Within PBEsol, the (11-20) surface of LaAlWO6 in P312 (7.6 Å film) is found to have a calculated min. direct gap of 2.772 eV.
P substituting for S (next to 4 Cd) in Cd3HgS4 in P-4m2 (1 in 16) was studied in r2SCAN, where its a-axis lattice constant equals 4.138 Å, its unit cell dimension c equals 11.93 Å, its average bond length at the dopant site (4 nearest neighbors) equals 2.510 Å and its lattice volume change on a per-atom basis equals -0.039 %.
The (11$\bar{2}$0) surface plane of NiAg$_2$Al$_5$ in R3m, #160 (thickness t = 7.1 Å) was studied in LDA (remark: doubtful: the cells may differ in a second way, such as a distortion that only some of them made, so their differences needn't come from the stated change), where its work function equals 4.2 eV.
A Sr atom occupying an Ag lattice site (SrAg) in alpha′-Ag$_3$In in Pm$\bar{3}$m, #221 (1/24 substitution) was studied in r2SCAN-L, where its electronic DOS in a window of about ±0.4 eV centered on the Fermi energy equals 0.340 states/eV per atom.
Within PBEsol, a neutral Te-on-Ag antisite (TeAg) (site 1 of 3) in Ag$_5$BiTe$_6$ in C2/m, #12 (36-atom supercell) is found to have an electronic DOS in a window of about ±0.4 eV centered on the Fermi energy of 0.459 states/eV per atom.
Within r2SCAN-L, a Hf atom occupying a Lu lattice site (HfLu) in Lu$_3$Au$_3$Sb$_4$ in I$\bar{4}$3d, #220 (1/12 substitution) (remark: doubtful: it includes the strain energy of another functional's geometry) is found to have a substitutional energy of 2.0 eV.
The (11$\bar{2}$0) surface plane of Cs$_2$Rb$_2$HgBi$_2$ in R$\bar{3}$m, #166 (thickness t = 12.7 Å) was studied in HSE06, where its calculated bandgap equals 0.8 eV.
A Cu atom occupying a Fe lattice site (CuFe) in β-LiFePO$_4$ (1/4 substitution) was studied in WC (remark: doubtful: the moment doesn't fit the electron count, so bands are partly filled on this k-mesh), where its net magnetic moment of the simulation cell (spin only) equals 12.74 μ_B and its maximum spin magnetic moment on a single atom equals 3.778 μ_B.
Within PBEsol, Zr$_2$PtSi$_2$ in P4/mbm, #127 is found to have a formation energy per atom of -1.1 eV per atom.
The (110) surface plane of ZnO$_2$ in Pa$\bar{3}$, #205 (thickness t = 3.4 Å) was studied in PBEsol, where its ionization potential (IP) equals 6.1 eV.
Within SOGGA, a 2D sheet of Bi$_2$In$_2$Sb$_2$Te$_9$ in C2/m, #12 (2L) is found to have an ionization potential (IP) of 5.0 eV.
Within PBEsol, the (10$\bar{1}$0) surface plane of TaW$_6$ in R$\bar{3}$, #148 (thickness t = 6.8 Å) is found to have a surface energy σ of 3.8 J m-2.